At the PBE level, NiPdS2 (space group P42/m) shows a formation energy of -0.36 eV/atom.
According to r2SCAN+U, CoPt2O6 (space group P42/mnm, tetragonal) has a magnetic moment of 0.55 μB/atom.